Simulation summary

C10H4F3NO2S (P21/c, no. 14), at 8 GPa | TASK (remark: doubtful) | hole effective mass m_h* harmonically averaged over directions: 4.318 m0